{"formula": "double perovskite Sr₂YbIrO₆", "xc": "r2SCAN meta-GGA", "DOS at the Fermi level [per eV per atom]": 0.25}
{"formula": "Sr₂Pd₆PTe", "sg": "Pmmn", "xc": "r2SCAN meta-GGA", "DOS at the Fermi level [per eV per atom]": 0.32}
{"formula": "Rb₃ZnSn₄", "sg": "Pmmn", "xc": "r2SCAN meta-GGA", "DOS at the Fermi level [per eV per atom]": 0.36}
{"formula": "Ti₂CoCu", "sg": "Fm3̄m", "xc": "r2SCAN meta-GGA", "DOS at the Fermi level [per eV per atom]": 0.44}